First-principles data

Q: What does RPBE on rescaled r2SCAN geometries give for a substrate-free layer, 0.7 nm thick, parallel to the (110) plane of niobium (#229) (3 layers of atoms, upper face decorated with ordered nitrogen adatoms (6.4 nm⁻²), J ∥ [001], T = 300 K) (remark: not checked against measurements)?
A: The ballistic electrical conductance per unit transverse length is 10.5 G₀/nm, the ballistic conductance per unit area is 1.15 ×10¹⁵ S/m², the conductance per unit cross section relative to bulk in the ballistic limit is 0.606, the bulk-normalized conductivity (CRTA, same τ as bulk) is 0.490 and the ballistic conductance ratio G/G_clean (same crystallographic direction) is 0.667.

Q: What does r2SCAN give for a Ga atom (with a share of the trapped electrons; neighbours O at 1.83, 1.92 and 1.98 Å; nearest metal Ga at 2.47 Å; 1.69 Å from the defect) at an O vacancy (charge 0; the missing O was bonded to 2 Ga; nearest metals Ga at 1.6 Å, Ga at 1.7 Å, Ga at 2.6 Å, In at 3.3 Å and In at 3.5 Å) in amorphous InGaO_x (In/Ga = 1/2) (remark: such values missed their lab check; a learned potential made the glass; the sign means little, as η is near 1)?
A: The ⁷¹Ga quadrupole coupling constant (C_Q) is 25.9 MHz and the quadrupolar asymmetry parameter η_Q is 0.89.

Task: estimate the r2SCAN result for Pt impurity in hafnium (#194) (remark: this method missed its lab check on differences between solutes).
Answer: equilibrium activation energy for diffusion by the vacancy mechanism, relative to its most stable site 3.24 eV

Q: What does HSE06 give for the point defect Au_Sb in orthorhombic antimony selenide (Wyckoff position 4c, coordinated by 6 Se at an average distance of 2.95 Å) (remark: spin-orbit coupling matters here, and is left out; less sure for a partly filled d or f shell; a charge may not be stable)?
A: The (4+/0) level relative to the valence band maximum is 0.23 eV, the (4+/0) level's depth below the conduction band minimum is 1.21 eV, the (0/1-) level relative to the valence band maximum is 0.62 eV, the (0/1-) level's depth below the conduction band minimum is 0.82 eV, the (1-/2-) level relative to the valence band maximum is 0.71 eV and the (1-/2-) level's depth below the conduction band minimum is 0.74 eV.

Task: estimate the r2SCAN+rVV10//rev-vdW-DF2 result for Ru(cod)(CO)3 adsorbed on Ru(0001) precovered with 1.3 cod per nm² (1.59 nm² cell, cod: 1,5-cyclooctadiene) (remark: the same calculation in rev-vdW-DF2 missed its lab check on clean surfaces; an adsorbed state may be short-lived; a ligand is bound by another atom than usual).
Answer: change in adsorption energy relative to the clean surface (positive = weaker binding) 0.02 eV

Task: estimate the PBEsol on HSE06 geometries result for the point defect Cd_Al in 2H-aluminum nitride (charge +1, spin 1, about C1 symmetry, nucleus: Al with 4 N at 1.87 to 1.89 Å, 1.89 Å from the atom with the most spin, the lower in isotropic coupling's size of 2 such).
Answer: ²⁷Al C_Q -3.14 MHz and Voronoi spin population of the atom 0.000 electrons

Q: What does HSE06 on r2SCAN geometries give for an O atom (bonded to 2 In and 1 Ga; 2.77 Å from the defect) (the higher in coupling of 2 such) at an O vacancy (charge +2; the missing O was bonded to 2 In and 1 Ga; nearest metals Ga at 2.1 Å, In at 2.4 Å, In at 2.4 Å, In at 3.5 Å and Ga at 3.7 Å) in amorphous In-Ga-Zn oxide (In:Ga:Zn = 3:2:1) (remark: such values missed their lab check; a learned potential made the glass)?
A: The ¹⁷O NMR quadrupolar coupling parameter C_Q is 5.64 MHz.

Task: estimate the r2SCAN result for Nb on B's site in zinc-blende BP (F-43m).
Answer: closest niobium–phosphorus distance, charge state +2 2.25 Å, magnitude of the Nb displacement from its lattice site for defect charge +2 0.85 Å, closest niobium–phosphorus distance, charge state +1 2.25 Å, magnitude of the Nb displacement from its lattice site for defect charge +1 0.97 Å, closest niobium–phosphorus distance, charge state 0 2.25 Å and magnitude of the Nb displacement from its lattice site for defect charge 0 0.19 Å

Q: What does HSE06 give for the point defect Pd_Ga in zinc-blende gallium arsenide (#216) (lowest formation energy configuration for each q) (remark: the spin is unsure)?
A: The formation energy relative to the unstrained crystal at -1.5% hydrostatic volume strain, defect charge 0 is 1 meV, the formation energy relative to the unstrained crystal at +1.5% hydrostatic volume strain, defect charge 0 is -1 meV, the strain-induced change in formation energy of the defect in charge state 0, most favourable orientation, (001) biaxial strain of -2% is -10 meV, the strain-induced change in formation energy of the defect in charge state 0, most favourable orientation, (001) biaxial strain of +2% is -10 meV, the change in defect formation energy at -1% strain under uniaxial stress along [110] for charge state 0, most favorable orientation is -1 meV and the change in defect formation energy at +1% strain under uniaxial stress along [110] for charge state 0, most favorable orientation is -2 meV.

Task: estimate the r2SCAN+rVV10 result for tetragonal P4mm PbTiO3 (001) grown on a SrO-terminated SrRuO3(001) bottom electrode and capped with a Pt(001) top electrode, in short circuit (slab of 17 cation planes, TiO2-terminated, cubic perovskite SrRuO3 and fcc Pt strained to fit the film, sharp single-domain model, P directed toward the bottom interface, planes indexed from the top) (remark: not checked against measurements).
Answer: layer-resolved out-of-plane cation–anion polar shift (cation layer 1) 0.22 Å, layer-resolved out-of-plane cation–anion polar shift (cation layer 2) 0.33 Å, layer-resolved out-of-plane cation–anion polar shift (cation layer 3) 0.28 Å, layer-resolved out-of-plane cation–anion polar shift (cation layer 4) 0.35 Å, layer-resolved out-of-plane cation–anion polar shift (cation layer 5) 0.27 Å and layer-resolved out-of-plane cation–anion polar shift (cation layer 6) 0.35 Å

Q: What does r2SCAN+rVV10 give for Ti substituting for Al at the coincidence interface of Al-terminated θ-CuAl2(001) with two sheets of graphene (most stable solute position, coverage one atom per 1.08 nm², 3:20 matching of surface cells, rotation 15°, graphene strain 3.5% and -0.4%) (remark: an idealized interface, with no sites tried inside the graphene)?
A: The distance between the titanium solute and its closest copper neighbor is 2.61 Å, the distance between the titanium solute and its closest aluminum neighbor is 2.75 Å, the Hirshfeld magnetic moment on the Ti solute atom is 0.00 μB and the site volume of the Ti solute from Voronoi tessellation is 15.4 Å3.

Q: What does r2SCAN give for an O atom (bonded to 3 In and 1 Zn; to 2 In and 1 Zn without the defect; 3.62 Å from the defect) at interstitial H (charge -1; as a hydroxyl; nearest metals In at 2.6 Å, In at 2.7 Å, Ga at 2.7 Å, In at 2.8 Å and In at 3.0 Å) in a-InGaZnO (In:Ga:Zn = 2:1:2) (remark: not checked against measurements; a learned potential made the glass; it may ionize in a larger cell; metals trap two of the electrons, and in HSE06 such forms are almost never as stable as charge +1; includes a lasting rearrangement of the glass; without the cell's charged background, about 0.2 eV higher per unit of positive charge; with the core hole its sign may differ)?
A: The initial-state O 1s core-level binding energy shift relative to the O average in the defect-free film is -0.10 eV and the initial-state oxygen 1s core-electron binding energy minus that of the same atom without the defect is 0.09 eV.

Q: What does HSE06 give for the (Ge_Si + Pt_Si) complex in diamond cubic silicon (#227) (M_tot = 0 μ_B at q = +2, M_tot = 1 μ_B at q = +1) (remark: the pair isn't bound at some charges; such values missed their lab check)?
A: The spectral width of the emission at T = 0 K (e⁻ capture, initial q = +2) is 0.11 eV.

Task: estimate the harmonic transition-state theory on rev-vdW-DF2 result for the reaction IrCl(CO)3* → IrCl(CO)2* + CO* on Si-terminated IrSi(011) (axes b < a < c) precovered with 7.6 CH3 per nm² (cell cross-section 1.57 nm^2) (remark: this method missed its lab check on clean surfaces' barriers; the layer rearranges into a higher form than its reference, and a lower one may exist; any barrier to entering the layer is left out; may be too fast, as any rise to the separated fragments isn't counted).
Answer: log10 of the reactive uptake coefficient at 300 °C, excluding site blocking by the layer -9.1

Q: What does harmonic transition-state theory on rev-vdW-DF2 give for the dissociation of adsorbed SiCl4 into adsorbed SiCl3 and Cl on the I-covered, Si-terminated Mo3Si(110) surface (5.9 I nm⁻²) (cell cross-section 1.35 nm^2) (remark: this method missed its lab check on clean surfaces' barriers; the layer rearranges into a higher form than its reference, and a lower one may exist; DFT didn't follow the whole path; may be too fast, as any rise to the separated fragments isn't counted)?
A: The log10(k_f/s⁻¹) at 200 °C is -16.0, the log10(k_f/s⁻¹) at 300 °C is -11.2, the log10(k_f/s⁻¹) at 400 °C is -7.8 and the log10 of the reactive uptake coefficient at 300 °C, excluding site blocking by the layer is -24.7.

Task: estimate the RPBE-D3//r2SCAN+rVV10 result for SiMe3(NMe2) adsorbed on 4H-SiC(000-1), with one H on each top C atom (intact molecule, surface coverage 1.02 nm^-2) (remark: not checked against measurements).
Answer: binding energy to the surface (negative if bound) -0.59 eV